Relaxed structures from a DFT study of B on Al's site next to Ca on Al's site in AlN (P63mc)

They can include metastable forms, forms that only their symmetry keeps from distorting, and reference structures, such as a clean host or a free molecule. Many lattices were held, and may come from another functional. Learned potentials proposed many of the starting structures, and made any amorphous part.

A supercell with the defect (78 Al, 1 B, 1 Ca and 80 N atoms, net moment 1 μB), relaxed in HSE06:
160
Lattice="-12.4285 0 0 6.2142 -5.3817 9.9579 -1.5536 13.4542 0" pbc="T T T"
Al -12.393 1.722 0.007
Al -9.259 1.818 0.015
Al -3.093 1.807 0.01
Al -10.866 4.479 0.002
Al -1.532 4.464 0.002
Al -3.117 7.145 0.009
Al -12.418 7.165 -0.001
Al -6.22 7.183 0.003
Al -1.58 9.721 0.001
Al -10.928 9.931 0.008
Al -7.778 9.874 0.002
Al -9.28 12.594 0.016
Al -6.232 12.557 0.008
Al -3.238 12.609 0.003
B -11.884 12.876 0.143
N -10.497 -0.675 1.57
N -1.78 -0.757 1.823
N -1.555 9.587 1.82
N -7.688 -0.882 1.902
N -4.692 -0.895 1.902
N -6.193 1.812 1.895
N -3.125 1.849 1.903
N 0.016 1.772 1.897
N -9.253 1.861 1.9
N -10.861 4.473 1.899
N -7.751 4.511 1.891
N -4.669 4.492 1.894
N -1.543 4.475 1.9
N -3.133 7.122 1.903
N 0.028 7.122 1.894
N -9.327 7.188 1.898
N -6.218 7.186 1.903
N -10.891 9.888 1.9
N -7.769 9.867 1.902
N -4.658 9.866 1.897
Ca -1.444 11.718 2.344
Al -10.799 0.972 2.447
Al -7.729 0.914 2.488
Al -4.649 0.903 2.484
Al -1.597 0.932 2.492
Al -9.292 3.625 2.491
Al -6.207 3.598 2.486
Al -3.117 3.616 2.493
Al 0.007 3.58 2.481
Al -10.863 6.26 2.487
Al -7.768 6.297 2.48
Al -4.679 6.269 2.493
Al -1.552 6.271 2.483
Al -3.115 8.917 2.49
Al 0.001 8.907 2.485
Al -9.326 8.979 2.485
Al -6.211 8.975 2.49
Al -10.782 11.689 2.451
Al -7.745 11.652 2.51
Al -4.69 11.675 2.492
N 1.565 0.879 4.346
N -9.33 -1.773 4.351
N -6.211 -1.802 4.408
N -3.11 -1.796 4.402
N -7.755 0.897 4.385
N -4.655 0.898 4.391
N -1.559 0.905 4.395
N -9.32 3.588 4.386
N -6.211 3.593 4.393
N -3.116 3.602 4.398
N -0.001 3.579 4.38
N -7.779 6.281 4.382
N -4.673 6.282 4.395
N -1.559 6.277 4.389
N 1.55 6.273 4.385
N -9.322 8.981 4.389
N -6.213 8.969 4.393
N -3.11 8.962 4.4
N 0.001 8.965 4.386
N 0.009 -1.787 4.606
Al -7.764 -0.896 4.977
Al -4.656 -0.896 4.986
Al -1.553 -0.895 5.009
Al 1.558 -0.894 5.032
Al -9.314 1.787 4.962
Al -6.206 1.795 4.975
Al -3.108 1.804 4.983
Al 0.005 1.782 4.963
Al -7.77 4.484 4.968
Al -4.665 4.498 4.992
Al -1.553 4.482 4.975
Al 1.549 4.479 4.966
Al -9.334 7.18 4.963
Al -6.227 7.175 4.967
Al -3.115 7.173 4.982
Al -0.005 7.175 4.972
Al -7.759 9.86 4.991
Al -4.657 9.865 4.985
Al -1.554 9.866 5.006
Al 1.543 9.878 4.96
N -6.187 -3.609 6.903
N -3.109 -3.599 6.897
N 0.006 -3.613 6.91
N 3.109 -3.578 6.864
N -7.755 -0.908 6.879
N -4.661 -0.897 6.885
N -1.577 -0.879 6.914
N 1.586 -0.882 6.917
N -6.212 1.792 6.873
N -3.115 1.814 6.887
N 0.005 1.789 6.868
N 3.108 1.78 6.859
N -7.778 4.471 6.863
N -4.671 4.518 6.904
N -1.558 4.485 6.876
N 1.543 4.475 6.86
N -9.342 7.176 6.86
N -6.25 7.159 6.869
N -3.127 7.173 6.892
N -0.012 7.175 6.868
Al 0.002 -1.79 7.425
Al 3.091 3.572 7.439
Al -7.8 6.264 7.427
Al 1.533 6.268 7.441
Al 3.106 8.972 7.448
Al -6.202 -1.807 7.473
Al -3.111 -1.794 7.471
Al 3.12 -1.793 7.483
Al -7.765 0.891 7.462
Al -4.659 0.898 7.467
Al -1.56 0.911 7.473
Al 1.557 0.903 7.48
Al -6.218 3.587 7.452
Al -3.119 3.608 7.474
Al -0.007 3.584 7.461
Al -4.699 6.318 7.481
Al -1.562 6.279 7.457
Al -6.195 8.924 7.482
Al -3.097 8.969 7.477
Al 0.01 8.966 7.471
N 4.673 -4.469 9.336
N 3.063 3.542 9.328
N -6.201 3.583 9.339
N 4.397 6.124 9.329
N 1.502 6.257 9.329
N -4.561 -4.655 9.415
N -1.521 -4.469 9.378
N 1.578 -4.486 9.374
N -6.182 -1.846 9.377
N -3.105 -1.797 9.368
N 0.004 -1.782 9.35
N 3.119 -1.789 9.374
N -4.656 0.891 9.365
N -1.567 0.923 9.373
N 1.541 0.898 9.371
N 4.669 0.884 9.367
N -3.147 3.642 9.377
N -0.02 3.589 9.363
N -1.572 6.28 9.355
N -4.769 6.45 9.414
Al -1.544 -0.881 9.942
Al 1.554 -0.895 9.949
Al 0.031 -3.565 9.951
Al -3.123 1.822 9.954
Al 1.542 4.475 9.952
